Calculated properties

- Se₃S₅ (P1): rev-vdW-DF2 density 3.216 g/cm³, mean distance to the nearest neighbour 2.118 Å, lattice constant a 5.453 Å, lattice constant b 6.270 Å, lattice constant c 6.273 Å, mean distance from Se to its 2 nearest neighbours 2.268 Å